Computed values

At the HSE06 level, the neutral point defect Vac$_{\mathrm{Ti}}$ (site 2 of 2) in Hf$_3$Ti$_2$VN$_6$ (P3m1, no. 156) (48-atom cell, from the pure elements) (remark: doubtful: it includes the strain energy of another functional's geometry) shows a formation energy of 2.80 eV. At the PET-OMAD-S (machine-learned potential) level, the neutral point defect V$_{\mathrm{Al}}$ in TiGaAl (I4$_1$/amd, no. 141) (24-atom cell, from the pure elements) shows a formation energy of 2.00 eV. At the r2SCAN level, the neutral point defect V$_{\mathrm{Ge}}$ in Sn$_2$GeTe$_4$ (P-1, no. 2) (35-atom cell, from the pure elements) shows a formation energy of 0.05 eV. According to r2SCAN, the neutral point defect As$_{\mathrm{Sb}}$ in In$_6$PAs$_3$Sb$_2$ (P-4m2, no. 115) (24-atom cell, from the pure elements) has a formation energy of -0.38 eV. At the HSE06 level, the neutral point defect V$_{\mathrm{La}}$ in La$_2$AuZnSi$_2$ (P-6m2, no. 187) (24-atom cell, from the pure elements) (remark: doubtful: it includes the strain energy of another functional's geometry) shows a formation energy of 3.94 eV. According to r2SCAN, a neutral Zr vacancy in CrTi2ZrN4 (I4/mmm) (32-atom cell, from the pure elements) has a formation energy of 3.48 eV. At the PBEsol level, a neutral Pt vacancy (5-fold site) in Zr2RuPt3Si4 (P-4m2) (30-atom cell, from the pure elements) shows a formation energy of 3.17 eV. According to HSE06, the neutral point defect Mo$_{\mathrm{Se}}$ (site 2 of 5) in a sheet of NbMo$_4$SSe$_9$ (30-atom cell, from the pure elements) (remark: doubtful: it includes the strain energy of another functional's geometry) has a formation energy of 3.83 eV. According to PET-MAD-S 1.6 (machine-learned potential), the neutral point defect B$_{\mathrm{i}}$ in Sr$_2$AuIn$_7$ (P4mm, no. 99) (30-atom cell, from the pure elements) has a formation energy of 2.82 eV. At the r²SCAN+D3(BJ) level, a neutral O vacancy (site 2 of 2) in Ca2VO3 (Immm) (36-atom cell, from the pure elements) (remark: doubtful: it includes the strain energy of another functional's geometry) shows a formation energy of 6.70 eV. According to HSE06, a neutral In vacancy in CaMgIn (I4/mmm) (30-atom cell, from the pure elements) (remark: doubtful: it includes the strain energy of another functional's geometry) has a formation energy of 0.94 eV. At the PBEsol level, the neutral point defect In$_{\mathrm{La}}$ (site 2 of 2) in CaLa$_3$In$_{12}$ (P4/mmm, no. 123) (32-atom cell, from the pure elements) shows a formation energy of 2.43 eV. According to MACE-MPA-0 (machine-learned potential), the neutral point defect V$_{\mathrm{H}}$ (1-fold site) in Sr$_2$H$_3$B$_5$O$_{11}$ (C2, no. 5) (42-atom cell, from the pure elements) has a formation energy of 2.71 eV. At the WC level, the neutral point defect Ca$_{\mathrm{In}}$ in CaNi$_2$In$_2$ (I4/mmm, no. 139) (25-atom cell, from the pure elements) (remark: doubtful: it includes the strain energy of another functional's geometry) shows a formation energy of 0.37 eV. At the r2SCAN level, a neutral Ga-on-Sb antisite (site 3 of 5) in Ga5Al3Sb8 (Amm2) (32-atom cell, from the pure elements) shows a formation energy of 1.90 eV. According to r2SCAN, a neutral Fr vacancy in Fr2LiInCl6 (Fm-3m) (30-atom cell, from the pure elements) has a formation energy of 6.15 eV. At the r2SCAN level, the neutral point defect Ge$_{\mathrm{Ni}}$ (site 2 of 4) in Ti$_5$Ni$_5$Ge$_6$ (Pm, no. 6) (32-atom cell, from the pure elements) shows a formation energy of 0.35 eV. According to mBEEF, the neutral point defect V$_{\mathrm{O}}$ (next to 1 In and 1 Sb) in Ba$_3$InSb$_2$O$_9$ (P-3m1, no. 164) (45-atom cell, from the pure elements) (remark: doubtful: it includes the strain energy of another functional's geometry) has a formation energy of 3.74 eV. At the rVV10 level, the neutral point defect V$_{\mathrm{Pu}}$ in PuTe$_2$ (P4/nmm, no. 129) (24-atom cell, Te-rich) (remark: doubtful: it includes the strain energy of another functional's geometry) shows a formation energy of 0.49 eV. According to r²SCAN+SOC, the neutral point defect Cu$_{\mathrm{i}}$ in Ca$_6$Au$_5$Cu (Cmmm, no. 65) (36-atom cell, from the pure elements) (remark: doubtful: it includes the strain energy of another functional's geometry) has a formation energy of 1.00 eV. At the r2SCAN level, the neutral point defect V$_{\mathrm{Si}}$ (site 1 of 2) in Nb$_3$WSi$_2$C$_6$ (P3m1, no. 156) (36-atom cell, from the pure elements) shows a formation energy of 3.74 eV. According to LDA, a neutral Nb vacancy in SrNb6Sn6 (P6/mmm) (26-atom cell, from the pure elements) (remark: doubtful: it includes the strain energy of another functional's geometry) has a formation energy of 2.40 eV. At the optPBE-vdW level, the neutral point defect Rh$_{\mathrm{Ti}}$ in TiRhCo$_4$ (F-43m, no. 216) (24-atom cell, from the pure elements) (remark: doubtful) shows a formation energy of 1.60 eV. At the LDA level, the neutral point defect F$_{\mathrm{i}}$ in CrSb$_3$S$_8$ (R-3m, no. 166) (24-atom cell, from the pure elements) (remark: doubtful: it includes the strain energy of another functional's geometry) shows a formation energy of -1.82 eV. According to PBEsol, a neutral Li interstitial in Zn2SeTe (Cm) (36-atom cell, from the pure elements) (remark: doubtful) has a formation energy of 0.11 eV. At the HSE06 level, the neutral point defect V$_{\mathrm{Y}}$ in Ca$_3$Y$_3$AgS$_8$ (R-3m, no. 166) (30-atom cell, from the pure elements) shows a formation energy of 6.67 eV. At the r²SCAN+D4 level, the neutral point defect V$_{\mathrm{As}}$ (site 2 of 4) in In$_6$NPAs$_4$ (C2, no. 5) (36-atom cell, from the pure elements) shows a formation energy of 2.61 eV. According to r2SCAN, the neutral point defect V$_{\mathrm{C}}$ in Zr$_3$C$_2$Sn MAX phase (36-atom cell, from the pure elements) has a formation energy of 3.02 eV. At the HSE06 level, the neutral point defect V$_{\mathrm{In}}$ (site 1 of 4) in In$_5$Al$_3$N$_8$ (Pm, no. 6) (32-atom cell, from the pure elements) shows a formation energy of 6.12 eV. At the PBEsol level, a neutral Ta vacancy in Ti2TaSn (P42/mmc) (32-atom cell, from the pure elements) shows a formation energy of 1.42 eV. At the WC level, the neutral point defect At$_{\mathrm{Sr}}$ in Sr$_2$PAt (R-3m, no. 166) (28-atom cell, from the pure elements) (remark: doubtful: it includes the strain energy of another functional's geometry) shows a formation energy of 3.48 eV. According to HSE06, the neutral point defect V$_{\mathrm{Ba}}$ (9-fold site) in Ba$_2$As (Pnma, no. 62) (24-atom cell, As-rich) (remark: doubtful: it includes the strain energy of another functional's geometry) has a formation energy of -1.18 eV.